Mg2CdHgSe4 (space group Cm) | GGA-PBEsol (remark: doubtful) | mean electronic relative permittivity: 6.865 | long-wavelength refractive index (mean over directions): 2.620
stannite Ag2CdGeSe4, Zn incorporated on the Ag sublattice, 1 in 8 | rev-vdW-DF2 (remark: doubtful: it includes the strain energy of another functional's geometry) | substitution energy: -0.64 eV
Ca4AgAu2Bi (space group R-3m) | HSE | bulk modulus: 37 GPa
AlZrTaO6 (space group P42nm), neutral Ta vacancy, 36-atom cell, from the pure elements | GAM (remark: doubtful: it includes the strain energy of another functional's geometry) | defect formation energy: 14.96 eV
Ru2CoCuAl4, (110) slab, about 8 Å thick | r²SCAN (remark: doubtful) | work function: 4.80 eV
GaAl4P4As (space group Cm) | GGA-PBEsol | energy of formation: -0.51 eV/atom
LaYSeS (11-20) (space group R3m), 8.0 Å film | mBEEF | work function: 2.55 eV
CaZrP (100) (space group P4/nmm), 18.5 Å film | MGGAC | density of states within about 0.2 eV of the Fermi level: 0.469 states/eV per atom
ScAg2Zn (space group P4mm), (110) surface, 11.7 Å film | N12 (remark: doubtful: it includes the strain energy of another functional's geometry) | surface energy: 1.07 J/m2
BaPdS2 (space group Cmcm), (110) surface, 5.7 Å film | HSE | calculated smallest direct gap: 1.974 eV
Ca2Zn3Al (space group P6_3/mmc) | PET-OMat-S (machine-learned potential) | shear modulus (Hill average): 27.51 GPa | Young's modulus (Hill average): 69.03 GPa | elastic constant C11: 78.70 GPa | elastic constant C12: 30.95 GPa | elastic constant C13: 27.72 GPa | elastic constant C33: 92.19 GPa
Pt2Se3Te (space group Pm), sheet, 2 layers | HSE06+D3(BJ) | calculated band gap: 0.47 eV
MgZn3Ge2O8 (space group R-3m) | HSE | calculated band gap: 3.59 eV
AuCu3 (space group P6_3/mmc), Co incorporated on the Cu sublattice, 1 in 18 | HSE (remark: doubtful) | density of states within about 0.4 eV of the Fermi level: 0.255 states/eV per atom | net spin moment of the cell: 1.989 μB
Ba3MoO6 (space group C2/m) | r²SCAN+D3(BJ) | energy of formation: -2.83 eV/atom
Ag15In4Sn (space group P4/mmm), neutral In monovacancy (site 2 of 2), 40-atom cell, from the pure elements | GGA-PBEsol | defect formation energy: 1.06 eV
CoNiB (space group Fdd2), Ga incorporated on the Co sublattice, 1 in 8 | r²SCAN | lattice constant a: 7.839 Å | lattice constant b: 9.359 Å | lattice constant c: 6.135 Å | mean distance from the doped site to its 4 nearest neighbours: 2.185 Å | change in volume per atom: 2.251 %
YIr2P2, (100) slab, about 8 Å thick (on the ordered crystal's own axes) | N12 | density of states within about 0.2 eV of the Fermi level: 0.507 states/eV per atom
Cs6Li9SBr14 (space group Cm) | HISS | calculated gap between filled and empty levels: 3.086 eV | largest spin moment on one atom: 0.600 μB
Nb6PtAl (space group Pm-3) | r²SCAN | lattice constant a: 5.176 Å
Ta3TiC3Si (space group Cm) | r²SCAN (remark: without LO-TO splitting) | top optical phonon: 743 cm-1
Y5AgSe2S2 (space group C2/m) | PET-MAD-S 1.6 (machine-learned potential) | energy of formation: -1.76 eV/atom
KAs4O6Br (space group P6/mmm), Sn incorporated on the As sublattice, 1 in 12 | GGA-PBEsol | net spin moment of the cell: 1 μB | largest spin moment on one atom: 0.139 μB
GaAlNP (space group Pmc2_1) | GGA-PBEsol (remark: without LO-TO splitting) | top optical phonon: 692 cm-1
MgZn2Al2 (100) (space group I4/mmm), 5.8 Å film | r²SCAN | mean distance to the nearest neighbour: 2.538 Å | distance between the film's outermost nuclei: 3.809 Å | shortest distance between two atoms: 2.377 Å
Sn2MnTe4 (space group C2/m), (110) surface, 11.7 Å film | r²SCAN | density of states within about 0.2 eV of the Fermi level: 0.417 states/eV per atom | spin polarisation near the Fermi level: 5.98 % | largest spin moment on one atom: 4.037 μB
CsHgFCl2 (010) (space group P2_1/m), 9.0 Å film | sX-LDA (remark: doubtful: it includes the strain energy of another functional's geometry) | surface energy: 0.23 J/m2
ScMoO4F (001) (space group C2/m), 14.8 Å film | HISS | calculated smallest direct gap: 6.167 eV
SrLa2RuO6 (space group R-3) | r²SCAN | calculated gap between filled and empty levels: 0.732 eV
PtSSe (space group P-3m1), sheet, 1 layer | DFT-LDA (remark: doubtful) | ionization energy: 6.54 eV
Hf3ZrC2N2 (space group P4mm), neutral Hf monovacancy (site 1 of 3), 32-atom cell, from the pure elements | DFT-LDA (remark: doubtful: it includes the strain energy of another functional's geometry) | defect formation energy: 8.00 eV
Hg3ZnSe4 (space group I-42m) | Stillinger-Weber (force field) | volume: 26.7 Å³/atom